{"formula": "hexagonal boron nitride", "case": "complex formed by a N-site vacancy and a Be dopant on a B site (VN–BeB), at the measured lattice, charge -1, spin 1/2, about C2v symmetry, nucleus: B with 2 N at 1.47 to 1.52 Å, with the most spin, mean of 2 alike", "xc": "DD-PBE0 on HSE06 geometries", "¹¹B isotropic HFCC [MHz]": 13.2, "¹¹B anisotropic hyperfine constant b (A∥ = a + 2b) [MHz]": 17.0, "e²qQ/h for ¹¹B [MHz]": 1.90, "atomic spin population (Voronoi partitioning) [electrons]": 0.293}
{"formula": "indium gallium zinc oxide", "sg": "R3m", "case": "Ca dopant on a Ga site (CaGa)", "xc": "HSE06", "shortest Ca–O separation, defect charge +1 [Å]": 2.15, "displacement of Ca from the lattice site in charge state +1 [Å]": 0.22}
{"formula": "Hf0.25Zr0.75O2:Mg (3.12 cat%) in the monoclinic P21/c phase with compensating V_O on 1.56% of sites", "case": "fully relaxed Zr24Hf7MgO63 supercell, one special quasi-random structure", "xc": "PBEsol", "remark": "not checked against measurements", "mean electronic dielectric constant": 5.14}
{"formula": "α-cristobalite SiO2(101) with a single-silanol surface concentration of 4.9 × 10¹⁴ cm⁻²", "case": "reaction O-AlMe2* + H2 → O-AlHMe* + CH4 (co-reactant's ligand exchange; following O-H* + AlMe3 → O-AlMe2* + CH4; the grafted Al is bonded to one O and one OH of the surface), lateral cell size 1.63 nm²", "xc": "HSE06-D3(BJ)//r²SCAN+rVV10 with a ωB97M-V cluster correction", "remark": "not checked against measurements", "ΔE_ads of the pre-reaction complex (negative when bound) [eV]": -0.06, "E(separated products) − E(separated reactants) [eV]": -0.22, "energy of reaction with all products still adsorbed, relative to the isolated reactants [eV]": 0.26}
{"formula": "bixbyite In2O3", "sg": "Ia-3", "case": "Mo on In's site, charge +2, spin 1/2, on the In site with 6 O at a mean 2.19 Å, about C2 symmetry, nucleus: Mo with 6 O at 1.87 to 2.19 Å, part of the defect and with the most spin", "xc": "HSE06", "remark": "transition-metal guests' couplings missed their lab check; the orbital term is left out, and may be large", "isotropic hyperfine coupling constant a_iso of ⁹⁵Mo [MHz]": 91.8, "anisotropic ⁹⁵Mo hyperfine constant b (A∥ = a + 2b) [MHz]": 34.7}
{"formula": "a Si dangling bond (backed by three O) with added OH near the interface of SiO2 on Si(001) (model 2)", "case": "2.6 Å into the amorphous SiO2 from interface 1", "xc": "HISS", "remark": "one site in one model; the site was built around H, so may be tight; a lower structure may be missing; its depth differs with its charge; not checked against measurements", "OH binding energy (positive = bound) vs. the free radical, charge state 0 before and after [eV]": 6.04, "Eb relative to an isolated OH radical (positive if bound), EF at midgap of Si [eV]": 6.04, "passivation energy relative to a free OH radical (positive for binding), EF at the conduction-band edge of Si [eV]": 6.04}
{"formula": "amorphous indium zinc oxide with an atomic In:Zn ratio of 1:3", "case": "In atom (bonded to 6 O; 3.89 Å from the defect) at an O vacancy holding one H (charge -1; as H on metal; the missing O was bonded to 1 In and 3 Zn; nearest metals Zn at 1.3 Å, In at 2.0 Å, Zn at 2.1 Å, Zn at 2.3 Å and Zn at 3.1 Å)", "xc": "HSE06 on r²SCAN geometries", "remark": "such values missed their lab check, which had only other elements; a learned potential made the glass; it may ionize in a larger cell; metals trap two of the electrons, and in HSE06 such forms are almost never as stable as charge +1", "¹¹⁵In NQCC (C_Q) [MHz]": -221}
{"formula": "CoAl", "sg": "Pm-3m", "case": "in compression along [100], other stresses relaxed", "xc": "r2SCAN", "remark": "run without spin, though a magnetic state lies lower at the highest stress", "Co–Co distance for the most elongated neighbor pair under 0% compressive strain [Å]": 2.820, "Co–Co distance for the most elongated neighbor pair under 0.8% compressive strain [Å]": 2.826, "Co–Co distance for the most elongated neighbor pair under 2% compressive strain [Å]": 2.834, "Co–Co distance for the most elongated neighbor pair under 4% compressive strain [Å]": 2.850, "Co–Co distance for the most elongated neighbor pair under 6% compressive strain [Å]": 2.865}
{"formula": "a shorted capacitor of polar (Pca21) Hf0.5Zr0.5O2 (001) between Ti-ended TiN(111) electrodes", "case": "8 cation planes thick, ordered alloy, rock-salt TiN strained to fit the film, abrupt single-domain model, polarization counted from cubic fluorite, with 1/2 O removed for each outermost cation at its top interface, polarized away from the top interface", "xc": "PBEsol with a finer k-mesh on r²SCAN+rVV10 geometries", "remark": "the same calculation in HSE06 missed its lab check; the film became distorted at an interface", "n-type SBH (polarization into the interface) [eV]": 0.33}
{"formula": "acetylacetone enol adsorbed on a bare Ru(10-10) slab", "case": "non-dissociative adsorption, θ = 1.09 nm⁻²", "xc": "rev-vdW-DF2", "shortest O(adsorbate)-Ru(surface) bond length [Å]": 2.04}
{"formula": "an interstitial O2 molecule in amorphous In-Ga oxide (In:Ga = 1:5)", "case": "mean over sites beside voids, Fermi level at the conduction band minimum, against O2 gas", "xc": "r2SCAN", "remark": "a learned potential made the glass; not checked against measurements, and a related check on crystals missed; without dispersion", "formation energy of the defect in the 0 charge state [eV]": 0.64, "formation energy of the defect in the -1 charge state [eV]": -0.19, "formation energy of the defect in the -2 charge state [eV]": -0.71}
{"formula": "W(CO)6 adsorbate on a clean GaAs(110) substrate", "case": "non-dissociative adsorption, θ = 0.74 nm⁻²", "xc": "HSE06-D3//r²SCAN+rVV10", "remark": "the same calculation in r2SCAN+rVV10 missed its lab check", "E_ads (negative for stable adsorption) [eV]": -0.76}
{"formula": "a single Mn adatom on monolayer WS2", "xc": "HSE06//r²SCAN+rVV10", "remark": "the same calculation in r2SCAN+rVV10 missed its lab check on barriers; functionals disagree on its spin", "hopping barrier along the easiest diffusion direction [eV]": 0.005}
{"formula": "a Si vacancy near the interface of HfSiO4 on Si(001)", "case": "1.8 Å into the Si from interface 1, the upper (001) face of Si against HfSiO4, at a site bonded to 4 Si", "xc": "TASK", "remark": "one site in one model; a metastable level in HSE06; a nearby site is lower; a lower state of another sort isn't counted; the defect moves or rebonds away from this site; includes a wider rearrangement of the stack; its rebonding leaves an atom further out short of a bond; not converged with the cell's size; the same calculation in HSE06 missed its lab check", "0/-1 CTL with respect to the VBM of Si [eV]": 0.03}
{"formula": "hydrogen interstitial (H_i) in amorphous In-Ga oxide with In:Ga = 1:1", "case": "180-atom model no. 7", "xc": "HSE06 + transition-state theory with r²SCAN prefactors", "remark": "a learned potential made the glass; the activation energy is too high, to judge by measurements", "log10 of the defect diffusion coefficient in cm²/s for charge state +1 at 100 °C": -22.7}
{"formula": "O vacancy near the interface of nitrided SiO2 on 4H-SiC(11-20)", "case": "3.4 Å from interface 1 in a-SiO2, coordinated by 2 Si", "xc": "HSE06", "remark": "one site in one model", "net spin magnetic moment in charge state 0 [Bohr magnetons]": 0.00, "minimum silicon–silicon separation across the vacancy in the 0 charge state [Å]": 2.46}
{"formula": "amorphous In-Ga oxide (In:Ga = 1:2)", "case": "Ga atom (bonded to 4 O; 2.77 Å from the defect) at an O vacancy with one H 2.3 Å away (charge -1; as H on metal; the missing O was bonded to 1 In and 3 Ga; the metals nearest to the vacant site are Ga at 1.6 Å, Ga at 1.7 Å, Ga at 2.3 Å, In at 2.7 Å and Ga at 3.3 Å)", "xc": "r2SCAN", "remark": "not checked against measurements; a learned potential made the glass; metals trap two of the electrons, and in HSE06 such forms are almost never as stable as charge +1; without the cell's charged background, about 0.2 eV higher per unit of positive charge; with the core hole its sign may differ", "Ga 1s binding energy shift in the initial-state approximation, relative to the Ga mean in the pristine film [eV]": -0.19, "ΔEB(Ga 1s, initial state) with respect to the same site in the defect-free cell [eV]": -0.11}
{"formula": "amorphous In-Zn oxide (In:Zn = 1:2)", "case": "O atom (bonded to 1 In and 3 Zn; 3.41 Å from the defect) at interstitial H (charge -1; as H on metal; nearest metals Zn at 1.6 Å, Zn at 1.7 Å, In at 2.8 Å, Zn at 2.8 Å and Zn at 3.3 Å)", "xc": "r2SCAN", "remark": "such values missed their lab check; a learned potential made the glass; usually not the lowest form at this charge", "¹⁷O quadrupolar coupling constant C_Q [MHz]": 1.00, "electric field gradient asymmetry parameter": 0.78}
{"formula": "aqueous conversion of [Ba(C5H7O2)(H2O)7]⁺ (distorted capped square antiprismatic, singlet, ligand bound by 2 carbonyl O) to [Ba(C5H7O2)(H2O)6]⁺ (dodecahedral, singlet, ligand bound by 2 carbonyl O)", "case": "balanced by liquid water; ligand, in any protonation state: acetylacetonate", "xc": "ωB97M-V/SMD//B3LYP-D4 with no outer waters", "remark": "not checked against measurements", "standard Gibbs free energy change at 25 °C [kJ mol⁻¹]": -6.3}
{"formula": "amorphous In-Zn oxide (In:Zn = 2:1)", "case": "O atom (bonded to 3 In and 1 Zn; 3.78 Å from the defect) at interstitial H (charge +1; as a hydroxyl; nearest metals In at 2.6 Å, In at 2.7 Å, In at 2.7 Å, Zn at 2.8 Å and In at 2.9 Å)", "xc": "r2SCAN", "remark": "not checked against measurements; a learned potential made the glass; includes a lasting rearrangement of the glass; without the cell's charged background, about 0.2 eV higher per unit of positive charge; with the core hole its sign may differ", "O 1s binding energy shift in the initial-state approximation, relative to the O mean in the pristine film [eV]": -0.21, "ΔEB(O 1s, initial state) with respect to the same site in the defect-free cell [eV]": -0.01}
{"formula": "gas-phase abstraction Ni(dmap)_2 + CH3 → Ni(CH3N(CH3)CH2CH(CH2)O)(dmap) + CH4, dmap = 1-dimethylamino-2-propoxide", "case": "dmap: 1-dimethylamino-2-propoxide", "xc": "PW6B95-D3(BJ)//ωB97X-D3(BJ)", "remark": "the same calculation in ωB97M-V missed its lab check on transition metals' reaction enthalpies", "enthalpy change of the reaction at 298 K [kJ mol⁻¹]": -14.7}
{"formula": "Si0.5Ge0.5(100) (2×1) reconstruction with one Cl on each atom of the dimers", "case": "etch step (*Ge)2(*GeCl)SiCl + Cl(g) → (*Ge)(*GeCl)SiCl2 + *Ge• (Cl• breaking the Si-Ge back bond, from the Si side), Si site with initial d(Si–Cl) = 2.04 Å and d(Si–Ge) = 2.38, 2.39, 2.46 Å, 1.22 nm² supercell", "xc": "r²SCAN+rVV10", "remark": "a structure isn't fully relaxed; its electronic state is in doubt; one random arrangement of the alloy", "d(Si–Cl) of the new bond in the product [Å]": 2.09}
{"formula": "isolated Si adatom on Mg(0001)", "xc": "r²SCAN+rVV10", "remark": "this method missed its lab check on barriers", "hopping barrier along the easiest diffusion direction [eV]": 0.126, "E_exch, barrier for swapping with a top-layer atom [eV]": 0.311}
{"formula": "reactant complex of the gas-phase addition WO2Cl2 + SiH3N(CH3)2 → WO(N(CH3)2)(SiH3O)Cl2", "case": "singlet state", "xc": "ωB97X-D3(BJ)", "Si–N distance (bond broken in the reaction) [Å]": 1.81, "Mayer bond order of the reaction's scissile Si–N bond": 0.82, "W–N separation for the bond created by the reaction [Å]": 2.28, "MBO(W–N) for the bond formed during the reaction": 0.46, "Si–O separation for the bond created by the reaction [Å]": 3.45, "MBO(Si–O) for the bond formed during the reaction": 0.00}